With DFT-PBEsol, we obtain for ZnBeS2 (I-42d) a CBM effective mass of 0.39 m₀.
With BEEF-vdW, we obtain for PtSnHfS6 (P312) a CBM effective mass of 1.27 m₀.
With DFT (r2SCAN), we obtain for Na3Cs3H4F2 (Amm2) a CBM effective mass of 1.07 m₀.
With EV93, we obtain for Bi2Ca2Sr (P-3m1) (remark: doubtful) a CBM effective mass of 0.14 m₀.
Calculations on AlPOS3 (P1) with TASK (remark: doubtful) yield a CBM effective mass of 1.06 m₀.
Calculations on MgBaSe2 (Pmmn) with DFT (r2SCAN) yield a CBM effective mass of 0.49 m₀.
Calculations on SnCd4GeO8 (C2/m) with HSE12 yield a CBM effective mass of 0.24 m₀.
Calculations on YLi2SbTe4 (P2/m) with DFT-PBEsol (remark: doubtful) yield a CBM effective mass of 0.25 m₀.
Calculations on InAsS3Se (P1) with DFT (LDA) yield a CBM effective mass of 0.84 m₀.
With hybrid DFT (HSE06), we obtain for Na2S5 (C2/m) a CBM effective mass of 0.68 m₀.
Calculations on Cd4ZnTe5 (I-4m2) with DFT (r2SCAN) yield a CBM effective mass of 0.09 m₀.
With DFT-PBEsol, we obtain for Zn2SiTe4 (I-42m) a CBM effective mass of 0.53 m₀.